DFT results

## [Pt(C6H5N3)(OH)(H2O)2]⁺ in aqueous solution, square planar, singlet, ligand bound by 1 ring N, protonated at ring N; ligand, in any protonation state: benzotriazole
B3LYP-D4/C-PCM with no outer waters results
Pt–N_ring bond distance: 1.982 Å
length of the Pt–O(H) bond: 1.977 Å
length of the shortest Pt–OH₂ bond: 2.087 Å
longest Pt–OH2 bond length: 2.106 Å